Calculations on the (100) surface of HfNi2Si2 (P4/nmm) (5.5 Å film) with r²SCAN yield a work function of 4.6 eV.

With TM, we obtain for TiV3C2P2 (#156) a density of states within about 0.4 eV of the Fermi level of 0.388 states/eV per atom.

With TM, we obtain for Fe at the S position in gallium(II) sulfide (#166) (site fraction 1/26) a net spin moment of the cell of 2 μB.

With r²SCAN, we obtain for Cs2HfBr2Cl3I (#42) a bulk modulus of 11 GPa.

With rVV10, we obtain for MoW3Te8 (Pm) a formation energy of 0.0 eV/atom.

Calculations on Sb substituting for Se (site 1 of 3) in Nb2W2S5Se3 (Pm) (1 in 6) with HSE06+D3(BJ) yield a density of states within about 0.4 eV of the Fermi level of 0.330 states/eV per atom.

Calculations on a neutral vacancy on the Zr sublattice in Hf5ZrN6 (#155) (cell size N_atoms = 48) with PBEsol yield a density of states within about 0.4 eV of the Fermi level of 0.248 states/eV per atom.

With r2SCAN+rVV10, we obtain for VS2 (R3m) a density of states within about 0.4 eV of the Fermi level of 0.289 states/eV per atom, a spin polarisation near the Fermi level of -59.35 % and a largest spin moment on one atom of 0.945 μB.

Calculations on a (110)-oriented ordered YTe0.5Se0.5 surface (#99) (14.5 Å thick layer) with r²SCAN yield a work function of 2.9 eV.

With BLYP, we obtain for ordered Ga0.5Al0.5Sb (#122) (remark: doubtful: it includes the strain energy of another functional's geometry) a formation energy of -0.3 eV/atom.

With rVV10, we obtain for Al at the Sn position (site 1 of 2) in Zr2TiSn2Se10 (#156) (site fraction 1/6) a substitution energy of -0.7 eV.

With PBEsol, we obtain for Pt9In2Bi (#123) a density of states within about 0.4 eV of the Fermi level of 0.491 states/eV per atom.

Calculations on Ga2SeSTe (#9) with HSE06 yield a computed band gap of 2.8 eV.

Calculations on ZrTaRu (#107) with OFR2 (remark: doubtful: it includes the strain energy of another functional's geometry) yield a formation energy of -0.4 eV/atom.

With HSE06, we obtain for PrCuSb2 (#129) a computed band gap of 0.0 eV.

Calculations on W at the Al position in B2 ruthenium aluminide (site fraction 1/16) with HSE06 yield a density of states within about 0.4 eV of the Fermi level of 0.518 states/eV per atom.

With HSE06, we obtain for Cd at the Ga position in ordered YZn2Ga0.5Al1.5 (#115) (site fraction 1/4) a substitution energy of 0.5 eV.

Calculations on a neutral Ir vacancy (site 3 of 3) in Ca2Ir4ZnP3 (P-4m2) (30-atom cell) with r²SCAN yield a density of states within about 0.4 eV of the Fermi level of 0.330 states/eV per atom.

With HSE06, we obtain for a (11-20)-oriented dizirconium carbide surface (#166) (6.6 Å thick layer) a density of states within about 0.2 eV of the Fermi level of 0.623 states/eV per atom.

Calculations on Ta2NbW2Mo2 (#38) with PBEsol yield a bulk modulus of 255 GPa.

Calculations on AuSnSb (#146) with PBEsol yield a computed band gap of 0.0 eV.

With rMGGAC, we obtain for Bi at the Se position in Hg3Se2Cl2 (#199) (site fraction 1/8) a net spin moment of the cell of 1 μB and a largest spin moment on one atom of 0.250 μB.

Calculations on Se at the P position in MgNiP (#194) (site fraction 1/8) with HSE06 (remark: doubtful: it includes the strain energy of another functional's geometry) yield a substitution energy of -0.2 eV.

Calculations on a neutral vacancy on the O sublattice (next to 2 Ge and 1 Si) in ordered Ge0.5Si0.5O2 (#109) (cell size N_atoms = 48) with r2SCAN+rVV10 yield a computed widest gap near the Fermi level of 3.631 eV and a computed gap between filled and empty levels of 3.631 eV.

With PBEsol, we obtain for LiRaAgAs2 (I-4m2) a density of states within about 0.4 eV of the Fermi level of 0.253 states/eV per atom.

Calculations on a (101)-oriented MgPd5Ag4 surface (#123) (6.2 Å thick layer) with HSE06 yield a computed band gap of 0.0 eV.

Calculations on O substituting for F in CaF2 (Fm-3m) (3.12% O) with sX-LDA yield a net spin moment of the cell of 1 μB and a largest spin moment on one atom of 0.887 μB.

Calculations on Te5S (#1) with r2SCAN+D3(BJ)-ATM+SOC (remark: doubtful) yield a mean electron effective mass of 0.14 m_e.

With HSE03, we obtain for a (010)-oriented HfGeN2O surface (#9) (9.3 Å thick layer) (remark: doubtful: the cells may differ in a second way, such as a distortion that only some of them made, so their differences needn't come from the stated change) an ionization energy of 5.0 eV.

Calculations on a (100)-oriented ScNi2Ge2 surface (#139) (5.8 Å thick layer) with r2SCAN+rVV10 yield a work function of 4.4 eV.

With vdW-DF3-opt1, we obtain for Li at the Zn position (next to 2 Au, 6 Mg and 2 Zn) in Mg3Au2Zn4 (#12) (site fraction 1/16) (remark: doubtful: it includes the strain energy of another functional's geometry) a substitution energy of -0.2 eV.

Calculations on a (100)-oriented Sc2V3O8 surface (#12) (9.9 Å thick layer) with PBEsol yield an electron affinity of 1.1 eV.